First-principles data

transition-state theory on optB88-vdW//r2SCAN+rVV10 (no better than guessing on published processes) gives the initial uptake of Ge2H6 with no inhibitor on Si0.5Ge0.5(100)-(2×1), with one Cl on each dimer atom versus amorphous SiO2 with 4.1 OH per nm² (precursor pressure at the surface 10 Pa) (remark: r2SCAN+rVV10 missed its lab check on sticking probabilities; first steps on ideal surfaces, not a film's selectivity; one patch of a glass that a learned potential made; the limits are for a further step that takes 1 s or no time; the slab has a lower form; this approach missed its lab check on selectivity; uptake on Cl-terminated SiGe may be too low) a lower limit of log10 of the uptake-rate selectivity for Cl-terminated SiGe over SiO2 at 400 °C of -6.6, a lower limit of log10 of the uptake-rate selectivity for Cl-terminated SiGe over SiO2 at 500 °C of -7.5, a lower limit of log10 of the uptake-rate selectivity for Cl-terminated SiGe over SiO2 at 600 °C of -8.2, a log10 relative uptake rate on Cl-terminated SiGe vs. SiO2 at 400 °C (upper limit) of 0.2, a log10 relative uptake rate on Cl-terminated SiGe vs. SiO2 at 500 °C (upper limit) of 0.2 and a log10 relative uptake rate on Cl-terminated SiGe vs. SiO2 at 600 °C (upper limit) of 0.2.